Computed values

Q: What does PBEsol+SOC give for TlSb2 (space group P6/mmm) (on the lattice of TlBi2)?
A: The computed bandgap energy is 0.00 eV.

Task: estimate the MACE-MPA-0 (machine-learned potential) result for hexagonal Cu3In3Pd2 (space group No. 189) (remark: doubtful: it relaxed to a cell whose proportions differ from the given one's by over 8%).
Answer: K0 87 GPa

Task: estimate the PET-OMat-S (machine-learned potential) result for tetragonal HfRu2Ti2V2Zr (space group No. 115).
Answer: formation energy -0.27 eV per atom

Task: estimate the DFT (r2SCAN) result for Ca3Mg (space group Cmcm).
Answer: maximum first-shell bond length around calcium 4.336 Å